DFT results

formula  space group  case  theory  computed electronic band gap [eV]
MgIn3Sn2  -  slab model of the (010) surface, ~14 Å thick, indexed on the ordered crystal's axes  TM  0.00
TaRuCoZn  F-43m  (110) surface, 16.9 Å film  PBEsol  0.00
hexagonal KHBr2  P63/mmc  -  HSEsol  5.58
triclinic Cu2CdSiSe2Te2  P1  -  HSE06  1.39
trigonal HfTi2Se6  P-31m  atomically thin sheet, 1L  HSEsol  0.46
NiVO4  C2/m  (001) surface, 6.0 Å film  PBEsol+DMFT  0.42
tetragonal Ti3TaIn2  P4/mmm  (110) facet, 9.3 Å thin film  r2SCAN  0.00
AuBiO2  P21/m  (001) surface, 11.8 Å film  HISS  2.64
monoclinic Sr2Ag2ZrS5  C2/m  (010) facet, 3.9 Å thin film  HISS  4.30
tetragonal CsK3Te2Cl8I4  P-4m2  -  WC  1.56
tetragonal Cu2SiSe4  I-42m  -  HSE06  0.00
MnAsS4  C2/m  sheet, 1 layer  HSEsol  0.00
triclinic Ba4GeBr4  P-1  -  r2SCANh  1.05
trigonal Hf4CN3  P-3m1  (10-10) facet, 5.5 Å thin film  PBEsol  0.00
BaPbI  R-3m  sheet, 2 layers  HSE06+D3(BJ)  0.00
monoclinic AgGaSTe  Cc  (010) facet, 12.7 Å thin film  LDA  1.14
Sc5GeS4  -  (110) film, about 12 Å thick ({210} on the underlying cubic axes), with In for the outermost Sc  HSEsol+SOC  0.00
orthorhombic CdZnO2  Pna21  (010) facet, 6.9 Å thin film  HSEsol  2.23
LiLa2O3H  Immm  (010) surface, 7.5 Å film  PBEsol  2.74
orthorhombic Fr2Li2ZnHgSe4  C222  -  DD-r2SCANH  2.45
SrInAlTe4  -  (100) film, about 12 Å thick (on the ordered crystal's own axes), with S for the outermost Te  r2SCAN  1.80
cubic MgCd3Te4  Pm-3m  -  LDA  0.00
Co2PdSi2  P4/mbm  -  r2SCAN  0.00
tetragonal MgZn2Al2  I4/mmm  -  HSE06  0.00